Computed values

formula & functional & d$_{min}$ (film–substrate) [angstrom] & interfacial dipole [eV] \\
\hline
P-6m2 WC(10-10) on Pm-3m PbTiO3(100), fit 2 & r²SCAN+rVV10 & 1.38 & 0.652 \\
α-BiTaO$_{4}$ (010) with an orthorhombic Hf$_{3}$AlN (001) overlayer & r²SCAN+rVV10 & 1.97 & 1.76 \\
zinc-blende AlSb (100) with a bcc Mo (100) overlayer, fit 2 & r²SCAN+rVV10 & 2.61 & -1.22 \\
tetragonal RbAlF$_{4}$ (001) with a cubic FeNi$_{3}$ (100) overlayer & r²SCAN+rVV10 & 3.56 & 0.370 \\
P4/nmm HfSiS(001) on Fd-3m Ge(100) & r²SCAN+rVV10 & 2.56 & 0.316 \\
orthorhombic BaBr$_{2}$ (100) with a cubic TiN (100) overlayer & r²SCAN+rVV10 & 2.93 & -0.0714 \\
cubic Rb$_{2}$TeCl$_{6}$ (111) with a 1T-PdTe$_{2}$ (0001) overlayer & r²SCAN+rVV10 & 3.65 & 0.229 \\
tetragonal SrHBr (001) with a hexagonal Ti$_{2}$AlC (0001) overlayer & r²SCAN+rVV10 & 2.64 & 1.93 \\
hexagonal Si$_{3}$N$_{4}$ (10$\bar{1}$0) with a hexagonal Hf (0001) overlayer, fit 2 & r²SCAN+rVV10 & 2.12 & -0.377 \\
rhombohedral Fe$_{2}$O$_{3}$ (10$\bar{1}$1) with a tetragonal W$_{5}$Si$_{3}$ (100) overlayer & r²SCAN+rVV10 & 1.68 & -0.874 \\
tetragonal CuGaSe$_{2}$ (110) with a tetragonal Ta$_{2}$B (101) overlayer & r²SCAN+rVV10 & 2.01 & -0.928 \\
tetragonal BaO$_{2}$ (001) with a pyrite-type PdAs$_{2}$ (100) overlayer & r²SCAN+rVV10 & 2.93 & 0.922 \\
cubic GeTe (110) with a fcc Ag (110) overlayer, fit 4 & r²SCAN+rVV10 & 2.90 & -0.456 \\
Pm-3m YPd3(111) on R-3m Bi2Te3(0001) & r²SCAN+rVV10 & 2.62 & -0.199 \\
rhombohedral NaYS$_{2}$ (10$\bar{1}$4) with a rock-salt TbAs (100) overlayer & r²SCAN+rVV10 & 2.81 & 0.572 \\
Pm-3m ScAl3(100) on P21/m HfSe3(001) & r²SCAN+rVV10 & 2.65 & -1.13 \\
orthorhombic LaOS (110) with a bcc Nb (110) overlayer & r²SCAN+rVV10 & 2.03 & 2.35 \\
cubic InP (111)B with a hexagonal Ti$_{2}$AlC (0001) overlayer & r²SCAN+rVV10 & 2.42 & -0.533 \\
rhombohedral MgCN$_{2}$ (01$\bar{1}$2) with a cubic PdCu$_{3}$ (100) overlayer & r²SCAN+rVV10 & 2.09 & 1.07 \\
tetragonal BaSe$_{3}$ (101) with a TaN (10$\bar{1}$1) (P$\bar{6}$m2) overlayer & r²SCAN+rVV10 & 2.49 & 0.941 \\
cubic CdTe (110) with a L12 VRh$_{3}$ (110) overlayer & r²SCAN+rVV10 & 2.60 & -0.306 \\
chalcopyrite AgAlTe$_{2}$ (110) with a fcc Ag (111) overlayer, fit 2 & r²SCAN+rVV10 & 2.58 & -0.0275 \\
Im-3m Fe(110) on F-43m AlAs(110) & r²SCAN+rVV10 & 2.43 & 0.602 \\
tetragonal CdZnTe$_{2}$ (100) [zincblende (110)] with a cubic TiW (110) [bcc (110)] overlayer, fit 4 & r²SCAN+rVV10 & 2.61 & 0.574 \\